First-principles data

1T-HfS2 [P-3m1], argon interstitial (Ar_i) by r2SCAN+rVV10 -> QTAIM charge of the Ar atom with the defect in the +2 charge state -0.02 e, QTAIM charge of the Ar atom with the defect in the 0 charge state -0.04 e